DFT results

Formula & Space group & Case & Theory & Remark & Result \\
\hline
strontium orthoborate (Sr3(BO3)2) & R-3c & - & r²SCAN & - & calculated density 4.26 g cm⁻³; formation energy with respect to competing phases -80 meV atom⁻¹; cohesive energy Ec 6.26 eV per atom \\
Tl7Hg2 & P-3m1 & - & r²SCAN+rVV10 & - & volume 28 Å³ per atom \\
Co2BaN2 & I4/mcm & - & r²SCAN & the magnetic order is undecided & maximum on-site magnetic moment 0.53 μ_B; net magnetization 0.00 T; magnitude of the spin polarization at the Fermi level 0.00 %; E(lowest non-FM order) − E(FM) -1 meV per magnetic atom \\
podlesnoite (BaCa2C2O6F2) & - & - & HSE06 & - & calculated E_gap 6.8 eV \\
stannite CCdTS & - & - & HSE06 & - & ΔEf -0.5 eV per atom \\
Ba3OsO7 & P4/mbm & - & r²SCAN & - & ΔEf -2.2 eV per atom \\
Bi4Te3Se3 & R3m & (10-17) surface & r²SCAN+rVV10 & - & E_surf 0.5 J m⁻² \\
Cu2NiO3 & Pmmn & - & r²SCAN+U & - & volume 10 Å³ per atom \\
SnCuY3Se7 & P63 & - & strained cells' stresses (r²SCAN+rVV10) & - & longitudinal (P-wave) modulus fed into AMSET 91 GPa \\
(210) Cr2Mo surface & Fd-3m & NM calculation & r²SCAN+rVV10 & - & work function 4.3 eV \\
Y4Zr3O12 & P-1 & - & Boltzmann equation in the hybrid HSE06 & - & HSE06 BTE fraction of phonon thermal conductivity arising from intermode tunneling at room temperature 25.95 %; κL,max/κL,min (HSE06, 300 K) 1.29; κL along the lowest-κL direction (HSE06, 300 K) 2.72 W m⁻¹ K⁻¹; mean phonon Γ/ω (HSE06, 300 K) 2.9 %; direction-averaged lattice thermal conductivity κ_lat at room temperature from the HSE06 phonon BTE 3.07 W m⁻¹ K⁻¹ \\
Pd3RbO6 & C2/m & - & r²SCAN & - & volume 17 Å³ per atom \\
Ir5Ta4 & Immm & - & Eliashberg theory (on r²SCAN's linear response, with PBEsol's spin-orbit correction) & - & Sommerfeld coefficient γ (r2SCAN, SOC-corrected where applicable) 11.87 mJ/(mol K²); r2SCAN superconducting critical temperature from the anisotropic Eliashberg equations with any spin–orbit coupling (SOC) correction applied 0.5 K; electron-phonon interaction constant λ 0.37; isotropic Eliashberg Tc (r2SCAN, SOC-corrected where applicable) 0.0 K; λ × mean-squared phonon energy from r2SCAN (SOC correction included, if any) 95 meV²; logarithmic average phonon frequency ω_log 13.5 meV \\
Sc4GeS2 & I4/mmm & - & r²SCAN & - & rigidity modulus 50 GPa; Young's modulus 125 GPa \\
Ga5CuO8 & F-43m & - & r²SCAN+U & - & calculated E_gap 0.0 eV \\
GaZn2CuTe4 & I-42m & - & HSEsol & - & ε∞ 8.43; frequency of the softest optical mode at the Brillouin-zone center 58 1/cm; top of the phonon spectrum at Γ with the LO–TO correction applied 223 1/cm \\